Relaxed structures from a DFT study of Cu substituting for Si at the coincidence interface of tetragonal WSi2(110) with Ti-terminated TiN(111)

They can include metastable forms and reference structures, such as a clean host or a free molecule. Learned potentials proposed many of the starting structures, and made any amorphous part.

A periodic cell (CuN27Si47Ti36W24), relaxed in r2SCAN with the first 30 atoms held:
135
Lattice="9.0291 0 0 4.4596 7.8509 0 1.1133 0.648 23.2139" pbc="T T T"
N 1.393 0.815 18.825
N 4.409 0.815 18.827
N 7.416 0.819 18.832
N 2.883 3.438 18.827
N 5.902 3.44 18.822
N 8.902 3.415 18.766
N 4.371 6.05 18.832
N 7.362 6.061 18.766
N 10.405 6.061 18.758
Ti 8.887 5.177 19.726
Ti 10.403 2.574 19.937
Ti 7.372 7.781 19.937
Ti 4.415 2.574 20.029
Ti 7.415 2.587 19.98
Ti 5.908 5.177 19.98
Ti 11.872 5.18 19.973
Ti 10.364 7.771 19.973
Ti 13.375 7.789 20.056
Si 8.938 2.495 22.19
Si 11.162 3.832 22.215
Si 6.611 3.853 22.22
Si 6.58 6.546 22.19
Si 11.195 6.52 22.194
Si 8.841 7.819 22.215
W 6.651 1.257 22.339
W 4.374 5.169 22.339
W 8.888 5.178 22.281
W 2.152 1.257 22.361
Si 4.374 2.55 22.499
Si 13.404 7.806 22.52
Si 6.675 1.266 1.339
W 8.922 2.574 1.341
Si 6.665 3.884 1.299
Si 11.171 3.881 1.341
Si 4.393 5.185 1.339
Si 8.899 5.183 1.294
W 6.641 6.493 1.34
Si 8.888 7.803 1.341
Si 2.147 1.254 1.397
W 4.424 2.579 1.37
W 11.139 6.488 1.373
Si 13.42 7.816 1.403
W 1.046 0.613 3.631
W 5.558 0.611 3.622
Si 3.307 1.929 3.64
Si 7.813 1.932 3.622
Si 5.536 3.226 3.639
Si 10.043 3.227 3.619
W 3.273 4.537 3.622
W 7.787 4.537 3.61
Si 5.535 5.846 3.622
Si 10.035 5.845 3.631
Si 7.763 7.144 3.619
Si 12.273 7.147 3.631
Si 2.183 1.274 5.897
Si 6.675 1.269 5.907
W 4.425 2.579 5.896
W 8.936 2.58 5.883
Si 6.674 3.889 5.886
Si 11.197 3.885 5.916
Si 4.397 5.183 5.907
Si 8.906 5.187 5.883
W 6.654 6.501 5.883
W 11.164 6.502 5.876
Si 8.905 7.823 5.916
Si 13.421 7.815 5.895
W 1.054 0.617 8.088
W 7.789 4.537 8.129
Si 10.065 5.862 8.128
Si 12.288 7.155 8.143
W 5.573 0.611 8.173
Si 7.815 1.929 8.184
Si 5.543 3.23 8.209
Si 10.073 3.219 8.202
W 3.281 4.55 8.173
Si 5.534 5.848 8.183
Si 7.771 7.175 8.202
Si 3.288 1.918 8.307
Si 8.958 5.218 10.218
Si 13.515 7.87 10.223
W 4.523 2.636 10.433
W 8.911 2.627 10.403
W 6.682 6.457 10.403
W 11.163 6.501 10.388
Si 6.759 1.19 10.531
Si 11.213 3.815 10.525
Si 6.712 3.911 10.486
Si 4.37 5.294 10.531
Si 8.852 7.871 10.525
Cu 2.126 1.242 10.629
Ti 7.362 2.563 12.734
Ti 5.861 5.143 12.734
Ti 8.855 5.159 12.688
Ti 13.374 7.788 12.681
Ti 10.399 2.578 12.792
Ti 11.912 5.177 12.782
Ti 7.374 7.776 12.791
Ti 10.381 7.808 12.782
Ti 4.367 2.547 12.985
N 8.901 1.683 13.903
N 7.372 4.296 13.898
N 10.391 4.307 13.894
N 5.856 6.915 13.903
N 8.873 6.915 13.894
N 11.882 6.92 13.916
N 2.864 1.671 13.959
N 5.903 1.68 13.963
N 4.372 4.31 13.963
Ti 1.398 0.818 15.115
Ti 7.409 0.815 15.12
Ti 5.904 3.441 15.148
Ti 8.885 3.438 15.076
Ti 4.363 6.047 15.121
Ti 7.374 6.035 15.075
Ti 10.372 6.042 15.073
Ti 4.387 0.79 15.161
Ti 2.85 3.431 15.161
N 8.883 5.175 16.33
N 7.403 2.546 16.365
N 10.398 2.545 16.368
N 4.392 2.561 16.402
N 5.867 5.187 16.365
N 11.905 5.191 16.366
N 7.345 7.791 16.368
N 10.39 7.795 16.366
N 13.379 7.792 16.365
Ti 8.918 1.694 17.604
Ti 7.369 4.294 17.57
Ti 10.42 4.3 17.569
Ti 5.872 6.924 17.604
Ti 8.881 6.944 17.569
Ti 11.878 6.918 17.615
Ti 2.901 1.693 17.65
Ti 5.899 1.69 17.659
Ti 4.379 4.302 17.659

A slab (CuN27Si47Ti36W24, net moment 5.3 μB), relaxed in r2SCAN with the first 30 atoms held:
135
Lattice="9.0291 0 0 4.4596 7.8509 0 0 0 33.88" pbc="T T F"
N 1.391 0.818 12.52
N 4.408 0.818 12.522
N 7.414 0.821 12.527
N 2.881 3.44 12.522
N 5.901 3.442 12.517
N 8.901 3.417 12.461
N 4.369 6.053 12.527
N 7.361 6.063 12.461
N 10.404 6.063 12.454
Ti 8.886 5.18 13.422
Ti 10.402 2.576 13.632
Ti 7.371 7.783 13.632
Ti 4.413 2.576 13.725
Ti 7.414 2.59 13.675
Ti 5.907 5.179 13.675
Ti 11.871 5.183 13.668
Ti 10.363 7.774 13.668
Ti 13.374 7.792 13.751
Si 8.937 2.497 15.885
Si 11.16 3.834 15.91
Si 6.61 3.855 15.916
Si 6.579 6.549 15.885
Si 11.193 6.523 15.89
Si 8.839 7.822 15.91
W 6.65 1.259 16.034
W 4.373 5.172 16.034
W 8.887 5.18 15.976
W 2.151 1.26 16.056
Si 4.372 2.553 16.194
Si 13.402 7.808 16.215
Ti 4.403 2.571 6.504
Ti 7.401 2.569 6.502
Ti 10.422 2.562 6.503
Ti 5.883 5.178 6.503
Ti 8.9 5.188 6.504
Ti 11.904 5.186 6.503
Ti 7.369 7.809 6.503
Ti 10.382 7.801 6.503
Ti 13.395 7.804 6.501
N 2.901 1.696 7.611
N 5.909 1.693 7.611
N 8.916 1.693 7.608
N 4.384 4.313 7.612
N 7.395 4.312 7.606
N 10.406 4.309 7.604
N 5.869 6.928 7.608
N 8.88 6.932 7.604
N 11.896 6.931 7.609
Ti 1.398 0.821 8.82
Ti 4.408 0.823 8.82
Ti 7.418 0.822 8.826
Ti 2.886 3.438 8.82
Ti 5.894 3.438 8.819
Ti 8.904 3.436 8.802
Ti 4.372 6.055 8.826
Ti 7.379 6.057 8.802
Ti 10.393 6.057 8.802
N 8.891 5.183 10.043
N 4.398 2.567 10.084
N 7.403 2.555 10.064
N 10.416 2.556 10.064
N 5.872 5.187 10.064
N 11.913 5.187 10.065
N 7.36 7.807 10.064
N 10.388 7.808 10.065
N 13.386 7.799 10.071
Ti 2.906 1.699 11.334
Ti 5.899 1.695 11.348
Ti 8.918 1.697 11.312
Ti 4.381 4.303 11.348
Ti 7.373 4.299 11.268
Ti 10.421 4.304 11.27
Ti 5.874 6.928 11.312
Ti 8.883 6.947 11.27
Ti 11.88 6.923 11.316
Si 5.532 0.597 18.247
Si 7.78 1.913 18.246
W 10.026 3.219 18.25
Si 3.245 4.527 18.247
Si 7.77 4.53 18.206
Si 5.499 5.832 18.246
Si 10.005 5.831 18.204
W 7.745 7.139 18.249
Si 1.034 0.61 18.313
Si 3.252 1.9 18.305
W 5.529 3.226 18.28
W 12.244 7.134 18.283
W 2.142 1.255 20.542
W 6.656 1.254 20.529
Si 4.401 2.568 20.545
Si 8.908 2.572 20.527
Si 6.64 3.871 20.541
Si 11.14 3.871 20.526
W 4.371 5.179 20.529
W 8.887 5.18 20.523
Si 6.631 6.487 20.527
Si 11.132 6.488 20.542
Si 8.864 7.787 20.524
Si 13.372 7.791 20.545
Si 1.015 0.602 22.816
Si 5.538 0.603 22.815
Si 3.263 1.908 22.808
Si 7.776 1.907 22.809
W 5.513 3.22 22.792
W 10.026 3.215 22.795
Si 3.25 4.528 22.804
Si 7.767 4.525 22.808
Si 5.491 5.831 22.803
Si 10.003 5.829 22.799
W 7.741 7.142 22.788
W 12.257 7.139 22.792
W 2.142 1.249 25.04
W 6.641 1.245 25.019
W 4.369 5.178 25.037
W 8.881 5.182 25.038
Si 4.396 2.567 25.098
Si 8.895 2.557 25.131
Si 6.634 3.849 25.107
Si 11.142 3.865 25.088
Si 6.623 6.49 25.085
Si 11.139 6.49 25.097
Si 8.866 7.796 25.09
Si 13.36 7.804 25.108
W 5.493 3.245 27.245
W 10.035 3.221 27.232
W 7.752 7.147 27.216
W 12.272 7.11 27.245
Si 1.032 0.61 27.348
Si 7.778 4.534 27.348
Si 5.63 0.657 27.378
Si 3.233 1.877 27.36
Si 3.268 4.537 27.354
Si 5.495 5.833 27.351
Si 9.966 5.821 27.36
Cu 7.774 1.904 27.581

A slab (CuN27Si47Ti36W24, net moment 4.5 μB), relaxed in r2SCAN with the first 30 atoms held:
135
Lattice="9.0291 0 0 4.4596 7.8509 0 0 0 33.88" pbc="T T F"
N 1.391 0.818 12.52
N 4.408 0.818 12.522
N 7.414 0.821 12.527
N 2.881 3.44 12.522
N 5.901 3.442 12.517
N 8.901 3.417 12.461
N 4.369 6.053 12.527
N 7.361 6.063 12.461
N 10.404 6.063 12.454
Ti 8.886 5.18 13.422
Ti 10.402 2.576 13.632
Ti 7.371 7.783 13.632
Ti 4.413 2.576 13.725
Ti 7.414 2.59 13.675
Ti 5.907 5.179 13.675
Ti 11.871 5.183 13.668
Ti 10.363 7.774 13.668
Ti 13.374 7.792 13.751
Si 8.937 2.497 15.885
Si 11.16 3.834 15.91
Si 6.61 3.855 15.916
Si 6.579 6.549 15.885
Si 11.193 6.523 15.89
Si 8.839 7.822 15.91
W 6.65 1.259 16.034
W 4.373 5.172 16.034
W 8.887 5.18 15.976
W 2.151 1.26 16.056
Si 4.372 2.553 16.194
Si 13.402 7.808 16.215
Cu 7.43 0.83 4.642
Ti 4.413 2.561 6.493
Ti 7.407 2.566 6.515
Ti 10.411 2.559 6.492
Ti 5.878 5.178 6.499
Ti 8.903 5.181 6.501
Ti 11.909 5.197 6.492
Ti 7.373 7.813 6.5
Ti 10.384 7.806 6.515
Ti 13.391 7.802 6.513
N 2.9 1.702 7.602
N 5.91 1.695 7.617
N 8.919 1.692 7.614
N 4.38 4.308 7.603
N 7.394 4.324 7.608
N 10.413 4.307 7.596
N 5.881 6.922 7.609
N 8.871 6.923 7.606
N 11.895 6.93 7.614
Ti 1.401 0.821 8.821
Ti 4.407 0.822 8.821
Ti 7.419 0.822 8.835
Ti 2.887 3.438 8.811
Ti 5.894 3.439 8.821
Ti 8.906 3.437 8.803
Ti 4.374 6.054 8.827
Ti 7.38 6.057 8.799
Ti 10.393 6.054 8.803
N 8.893 5.182 10.044
N 4.397 2.568 10.081
N 7.404 2.556 10.065
N 10.418 2.556 10.061
N 5.871 5.186 10.065
N 11.913 5.186 10.062
N 7.36 7.807 10.065
N 10.387 7.807 10.066
N 13.388 7.798 10.073
Ti 2.906 1.7 11.332
Ti 5.899 1.695 11.348
Ti 8.918 1.697 11.312
Ti 4.38 4.303 11.346
Ti 7.373 4.299 11.267
Ti 10.422 4.303 11.267
Ti 5.874 6.928 11.311
Ti 8.883 6.947 11.269
Ti 11.881 6.923 11.316
Si 5.531 0.597 18.246
Si 7.78 1.914 18.247
W 10.026 3.22 18.249
Si 3.244 4.527 18.247
Si 7.77 4.53 18.207
Si 5.499 5.832 18.246
Si 10.005 5.831 18.205
W 7.744 7.14 18.249
Si 1.034 0.61 18.313
Si 3.252 1.901 18.306
W 5.529 3.226 18.279
W 12.244 7.134 18.282
W 2.141 1.257 20.542
W 6.656 1.255 20.526
Si 4.401 2.569 20.547
Si 8.908 2.573 20.527
Si 6.639 3.872 20.541
Si 11.14 3.872 20.526
W 4.37 5.179 20.529
W 8.887 5.179 20.523
Si 6.629 6.487 20.526
Si 11.132 6.489 20.545
Si 8.864 7.788 20.523
Si 13.371 7.792 20.546
Si 1.013 0.6 22.817
Si 5.54 0.605 22.815
Si 3.264 1.91 22.811
Si 7.775 1.907 22.803
W 5.511 3.226 22.791
W 10.023 3.214 22.8
Si 3.249 4.528 22.811
Si 7.763 4.526 22.808
Si 5.488 5.831 22.804
Si 10.004 5.831 22.802
W 7.738 7.141 22.779
W 12.26 7.135 22.791
W 2.145 1.25 25.034
W 6.63 1.24 24.996
W 4.367 5.179 25.046
W 8.882 5.187 25.032
Si 4.399 2.568 25.102
Si 8.888 2.555 25.129
Si 6.653 3.839 25.125
Si 11.136 3.863 25.105
Si 6.612 6.485 25.069
Si 11.141 6.494 25.101
Si 8.873 7.801 25.07
Si 13.359 7.827 25.126
W 5.522 3.234 27.248
W 10.013 3.21 27.238
W 12.275 7.143 27.248
W 7.761 7.154 27.175
Si 3.268 4.539 27.345
Si 1.085 0.585 27.385
Si 5.583 0.631 27.352
Si 3.25 1.866 27.354
Si 7.781 4.594 27.385
Si 5.513 5.846 27.35
Si 9.964 5.843 27.353

A slab (CuN27Si47Ti36W24, net moment 5.4 μB), relaxed in r2SCAN with the first 30 atoms held:
135
Lattice="9.0291 0 0 4.4596 7.8509 0 0 0 33.88" pbc="T T F"
N 1.391 0.818 12.52
N 4.408 0.818 12.522
N 7.414 0.821 12.527
N 2.881 3.44 12.522
N 5.901 3.442 12.517
N 8.901 3.417 12.461
N 4.369 6.053 12.527
N 7.361 6.063 12.461
N 10.404 6.063 12.454
Ti 8.886 5.18 13.422
Ti 10.402 2.576 13.632
Ti 7.371 7.783 13.632
Ti 4.413 2.576 13.725
Ti 7.414 2.59 13.675
Ti 5.907 5.179 13.675
Ti 11.871 5.183 13.668
Ti 10.363 7.774 13.668
Ti 13.374 7.792 13.751
Si 8.937 2.497 15.885
Si 11.16 3.834 15.91
Si 6.61 3.855 15.916
Si 6.579 6.549 15.885
Si 11.193 6.523 15.89
Si 8.839 7.822 15.91
W 6.65 1.259 16.034
W 4.373 5.172 16.034
W 8.887 5.18 15.976
W 2.151 1.26 16.056
Si 4.372 2.553 16.194
Si 13.402 7.808 16.215
Ti 4.402 2.57 6.504
Ti 7.402 2.569 6.502
Ti 10.422 2.563 6.503
Ti 5.883 5.179 6.502
Ti 8.899 5.187 6.504
Ti 11.905 5.185 6.502
Ti 7.37 7.808 6.503
Ti 10.382 7.802 6.502
Ti 13.394 7.803 6.501
N 2.9 1.696 7.611
N 5.909 1.693 7.611
N 8.916 1.693 7.608
N 4.384 4.313 7.611
N 7.394 4.312 7.606
N 10.406 4.309 7.604
N 5.869 6.928 7.608
N 8.88 6.931 7.605
N 11.895 6.931 7.609
Ti 1.398 0.821 8.82
Ti 4.408 0.823 8.82
Ti 7.418 0.823 8.826
Ti 2.886 3.438 8.82
Ti 5.894 3.438 8.82
Ti 8.904 3.436 8.802
Ti 4.372 6.055 8.826
Ti 7.379 6.057 8.802
Ti 10.393 6.057 8.802
N 8.891 5.183 10.043
N 4.398 2.567 10.084
N 7.404 2.555 10.063
N 10.416 2.555 10.064
N 5.872 5.187 10.063
N 11.913 5.187 10.065
N 7.36 7.807 10.064
N 10.388 7.808 10.064
N 13.386 7.799 10.071
Ti 2.906 1.699 11.334
Ti 5.899 1.695 11.347
Ti 8.918 1.697 11.312
Ti 4.381 4.303 11.348
Ti 7.372 4.299 11.268
Ti 10.421 4.304 11.269
Ti 5.873 6.928 11.312
Ti 8.883 6.947 11.27
Ti 11.88 6.922 11.316
Si 5.531 0.597 18.249
Si 7.78 1.913 18.248
W 10.026 3.22 18.244
Si 3.244 4.526 18.249
Si 7.77 4.53 18.207
Si 5.499 5.831 18.249
Si 10.006 5.831 18.204
W 7.745 7.138 18.244
Si 1.035 0.61 18.319
Si 3.252 1.9 18.306
W 5.528 3.225 18.277
W 12.243 7.133 18.278
W 6.658 1.25 20.524
W 2.14 1.253 20.54
Si 4.394 2.565 20.549
Si 8.91 2.572 20.526
Si 6.641 3.873 20.536
Si 11.144 3.87 20.53
W 4.369 5.183 20.524
W 8.888 5.181 20.519
Si 6.63 6.488 20.526
Si 11.131 6.486 20.544
Si 8.862 7.79 20.53
Si 13.371 7.79 20.547
W 5.535 3.229 22.742
Si 1.023 0.603 22.802
Si 5.525 0.624 22.826
Si 7.775 1.908 22.806
W 10.025 3.223 22.785
Si 3.265 4.508 22.826
Si 7.764 4.527 22.808
Si 5.493 5.83 22.806
Si 10.004 5.83 22.806
W 7.747 7.137 22.785
W 12.253 7.139 22.79
Si 3.291 1.923 22.894
W 2.082 1.219 25.045
W 8.875 5.173 25.05
Si 4.383 0.008 25.081
W 6.695 1.225 25.051
Cu 4.358 2.544 25.095
Si 8.902 2.575 25.085
Si 6.55 3.82 25.091
Si 11.194 3.819 25.081
W 4.366 5.228 25.051
Si 6.629 6.48 25.085
Si 11.127 6.484 25.089
Si 13.38 7.796 25.085
Si 3.281 1.918 27.242
W 10.034 3.222 27.219
W 7.751 7.145 27.219
W 12.258 7.143 27.226
Si 5.572 0.651 27.343
W 5.559 3.243 27.289
Si 3.312 4.535 27.343
Si 1.072 0.631 27.389
Si 7.768 1.875 27.368
Si 7.813 4.555 27.352
Si 5.46 5.84 27.368
Si 9.986 5.82 27.361
